Computed values

HSE run on sapphire (Al2O3), Mn incorporated on the Al sublattice (Mn_Al), charge -1, spin 5/2, about C3 symmetry, nucleus: Al with 6 O at 1.85 to 1.99 Å, 3.41 Å from the atom with the most spin, mean of 3 alike finished: e²qQ/h of ²⁷Al = -5.44 MHz, η_Q = 0.29, local spin population from Voronoi analysis = 0.003 electrons, PAW-sphere s spin population of the atom = 0.001 electrons, spin-up minus spin-down p occupation in the atom's PAW sphere = 0.001 electrons, d-projected spin magnetization within the atom's PAW sphere = 0.001 electrons
HSE06-D3(BJ) on r2SCAN+rVV10 geometries run on F/1H-WS2 (one F atom, free-standing monolayer, one top-side V_S) (remark: r2SCAN+rVV10 missed the one such barrier measured; bonds of the sheet break open; the atom probably desorbs more easily than it passes; partly strain, at r2SCAN+rVV10's lattice constant) finished: top-to-bottom penetration barrier from the landing site = 6.42 eV, E_b (from below, from the landing site) = 3.95 eV
r²SCAN run on amorphous mixed oxide of indium, gallium and zinc in the atomic proportions 2:1:2, O atom (bonded to 2 In and 1 Ga; 3.04 Å from the defect) at an O vacancy holding two H (charge +2; as one H on metal and a hydroxyl; the missing O was bonded to 3 In and 1 Zn; nearest metals Zn at 1.9 Å, In at 2.1 Å, In at 2.2 Å, Ga at 3.7 Å and In at 3.8 Å) (remark: such values missed their lab check; a learned potential made the glass) finished: ¹⁷O quadrupole coupling constant (C_Q) = 2.51 MHz, asymmetry parameter η of the electric field gradient tensor = 0.88
ωB97X-D3(BJ) run on an intermediate of the gas-phase protolysis Pt(CH3O)F5 + CH3OH → Pt(CH3O)2F4 + HF, triplet, whose only reacting bonds are the old Pt-F and the new H-F finished: H–F distance (bond formed in the reaction) = 0.99 Å, H-F MBO (bond formed on reaction) = 0.79
r2SCAN+rVV10 run on α-cristobalite SiO2(101) slab with single (Q3) silanols at a coverage of 4.9 nm⁻², C atom (in C10H10LaO3; bonded to H and 2 C; C-C 1.38 to 1.42 Å) of the adsorbed product of the step O-La(C5H5)2* + O3 → O-La(C5H5)(C5H5O3)* (earlier: LaCp3 binds at O-H and loses Cp as CpH), areal coverage of 0.61 per square nanometer (remark: the product may have lower forms) finished: C-H bond distance = 1.09 Å, height along the surface normal, measured from the adsorbate-free slab's topmost heavy atom = 2.8 Å
harmonic transition-state theory on rev-vdW-DF2 run on reaction Ir(EtCp)(cod)* + O* → Ir(cyclo[C(CH2CH2)CHCHCHCH])(cod)* + OH* on Ir(100), cod: 1,5-cyclooctadiene (remark: this method missed its lab check on barriers; a lower path, on which other bonds change too, may exist) finished: log₁₀(k_1/s⁻¹), forward step, per site with θ = 1 for each adsorbed reactant, T = 200 °C = 4.1, log₁₀(k_1/s⁻¹), forward step, per site with θ = 1 for each adsorbed reactant, T = 300 °C = 5.5, log₁₀(k_1/s⁻¹), forward step, per site with θ = 1 for each adsorbed reactant, T = 400 °C = 6.6
rev-vdW-DF2//r2SCAN+rVV10 run on Ge(111) with 1 ML on-top Cl (one per top Ge) and 14.4 O/nm² adsorbed, reaction 1/2 O2(g) → O(surface), 1.25 nm² surface cell (remark: r2SCAN+rVV10 missed its lab check on metals; a rebuilt layer, which a real surface needn't reach) finished: ΔE_r averaged over coverage from 0 to this value = -2.28 eV, mean differential reaction energy over the coverage step from 7.2 per nm² to this coverage = -2.43 eV
LC-ωPBE-D3(BJ)/SMD//B3LYP-D4 run on reaction in water in which H2O2, acting with HCl, oxidizes the Si–Ge bond of SiH(GeH3)2-GeH3 (a molecular model of SiGe), 3 extra explicit H2O, preassociated etchant at 1 mol/L, concerted oxidation (remark: this method missed its lab check; ωB97M-V's barriers for Ge and SiGe are far above those from measured etch rates) finished: largest free energy barrier at 25 °C measured from the reactants or any preceding minimum = 160.2 kJ mol⁻¹, base-10 logarithm of the per-bond Eyring rate in s⁻¹ at 25 °C and a pre-associated etchant concentration of 1 mol L⁻¹ = -15.3
ωB97M-V/SMD//B3LYP-D4 run on first transition state in the aqueous oxidation of the Si-Ge bond of SiH2(OH)-GeH3 (a cluster model of SiGe) by H2O2 with HF, 3 further explicit waters, etchant at 1 mol/L, its parts already together, multistep oxidation; at this point: Si-O forms and 5 H transfers finished: WBI(Si–Ge_leaving) = 0.96, partial charge on the central Si from IAO population analysis = 0.87 e, q_IAO(leaving Ge) = 0.16 e, Wiberg index of the developing Si···O bond = 0.22
RPBE on rescaled r2SCAN geometries run on Ni3Si [Pm-3m, cubic], V_Si–Br complex, Br coordinated by 12 Ni, vacancy formation energy included, Br from HBr releasing H2, removed Si referenced to elemental Si (remark: not checked against measurements) finished: solution energy without ZPE correction = 5.24 eV, energy of solution corrected for zero-point vibrations using r2SCAN frequencies = 5.24 eV
RPBE//rev-vdW-DF2 run on surface reaction CH2CHCC* + O* ⟶ CHCHCC* + OH* on the Rh(100) slab finished: E_a relative to separately adsorbed reactants = 1.25 eV
one-shot HSE06 on r2SCAN+rVV10 orbitals and geometries run on a free-standing (001) film of 6 cation layers cut from polar orthorhombic (Pca21) ZrO2, polar axis c, with 2 NH3 taken up on each face per 27 Å² cell, faces named by its polarization as cut (remark: not checked against measurements; the film left that phase as it relaxed, and what it became depends on the search; sensitive to the arrangement of H; the k-mesh can miss a band edge) finished: ionisation energy of the positively polarised face = 5.12 eV, ionisation energy I of the surface with negative bound charge = 5.12 eV